First-principles data

formula & space group & functional & result \\
\hline
rhombohedral CmZnPO & R-3m & r²SCAN & ⟨V$_{Bader}$⟩(Cm) 18.3 Å^3; average Bader volume of Zn 13.2 Å^3; average Bader volume of P 23.9 Å^3; average Bader volume of O 13.8 Å^3 \\
monoclinic FeRh$_{3}$Ir & P2$_{1}$/m & r²SCAN & average Bader volume of Fe 9.8 Å^3; average Bader volume of Rh 14.2 Å^3; average Bader volume of Ir 15.7 Å^3 \\
tetragonal Y$_{2}$ZnGa$_{2}$ & P4/mbm & r²SCAN & average Bader volume of Y 17.2 Å^3; average Bader volume of Zn 23.6 Å^3; average Bader volume of Ga 24.8 Å^3 \\
tetragonal KPbLaCl$_{6}$ & P4$_{2}$nm & r2SCAN+rVV10 & average Bader volume of K 20.9 Å^3; average Bader volume of Pb 24.6 Å^3; average Bader volume of La 21.1 Å^3; average Bader volume of Cl 37.2 Å^3 \\
Rb2Bi2USe6 & C2/m & r2SCAN+rVV10 & average Bader volume of Rb 29.5 Å^3; average Bader volume of Bi 23.8 Å^3; average Bader volume of U 21.1 Å^3; average Bader volume of Se 38.0 Å^3 \\
TiZnInGa & Pmmm & r²SCAN & average Bader volume of Ti 11.9 Å^3; average Bader volume of Zn 16.1 Å^3; average Bader volume of In 20.3 Å^3; average Bader volume of Ga 18.6 Å^3 \\
BaGaAs2 & C2/c & r2SCAN+rVV10 & average Bader volume of Ba 29.6 Å^3; average Bader volume of Ga 16.7 Å^3; average Bader volume of As 32.0 Å^3 \\
cubic HfTaNb$_{2}$ & Fm-3m & r²SCAN & average Bader volume of Hf 16.3 Å^3; average Bader volume of Ta 20.8 Å^3; average Bader volume of Nb 19.2 Å^3 \\